Simulation summary

Crystal; Symmetry; Theory; DOS near EF (about ±0.2 eV) [states/eV per atom]
C₅HfSi₂W₂; P3m1; DFT (r2SCAN); 0.498
Hf₂Se₄Te₂Ti; C2/m; rev-vdW-DF2; 0.282